Simulation summary

Task: estimate the r2SCAN+rVV10 result for RbLiCdS2 [I-4m2].
Answer: m_e* in the ab plane 0.27 m₀ and effective mass of electrons along the crystallographic c axis 0.30 m₀

Q: What does r2SCAN+rVV10 give for Cs3Bi2PuTe6 [C2/m]?
A: The electron effective mass at 3° from the a axis is 17 m₀, the effective mass of electrons along the crystallographic b axis is 26 m₀ and the electron effective mass at 3° from the normal to the ab plane is 43 m₀.

Q: What does r2SCAN+rVV10 give for BaCaTe2 [C2/m, no. 12]?
A: The conduction-band effective mass at 3° from [10−1] is 0.34 m₀, the effective mass of electrons along the crystallographic b axis is 0.35 m₀ and the electron effective mass at 28° from the normal to the ab plane is 0.52 m₀.

Q: What does r²SCAN give for Li4Sm3YSe8 [R-3m]?
A: The m_e* in the ab plane is 0.47 m₀ and the effective mass of electrons along the crystallographic c axis is 0.58 m₀.

Task: estimate the r²SCAN result for Nb2Pd3S8 [Pbam, no. 55].
Answer: effective mass of electrons along the crystallographic c axis 0.31 m₀, electron m* (∥ a) 13 m₀ and effective mass of electrons along the crystallographic b axis 19 m₀

Task: estimate the r2SCAN+rVV10 result for Hf2TiS6 [C2/m, no. 12].
Answer: effective mass of electrons along the crystallographic b axis 0.35 m₀, electron effective mass at 4° from the a axis 2.4 m₀ and electron effective mass at 4° from the normal to the ab plane 14 m₀

Q: What does r2SCAN+rVV10 give for Cs2NbSeBr5 [I4mm, no. 107]?
A: The m_e* in the ab plane is 1.2 m₀ and the effective mass of electrons along the crystallographic c axis is 16 m₀.

Task: estimate the r2SCAN+rVV10 result for NaAtBr2 [R-3m].
Answer: m_e* in the ab plane 1.2 m₀ and effective mass of electrons along the crystallographic c axis 0.19 m₀

Task: estimate the r2SCAN+rVV10 result for TlICl4 [Fddd, no. 70].
Answer: effective mass of electrons along the crystallographic c axis 0.39 m₀, electron m* (∥ a) 1.0 m₀ and effective mass of electrons along the crystallographic b axis 4.7 m₀

Task: estimate the r2SCAN+U result for Cs2U3TaO12 [C2/m].
Answer: effective mass of electrons along the crystallographic b axis 12 m₀

Q: What does r²SCAN give for Rb2NiNp3O12 [R-3m, no. 166]?
A: The m_e* in the ab plane is 37 m₀.

Task: estimate the r²SCAN result for LiSr4Si4N8F [P4nc].
Answer: m_e* in the ab plane 0.60 m₀ and effective mass of electrons along the crystallographic c axis 1.3 m₀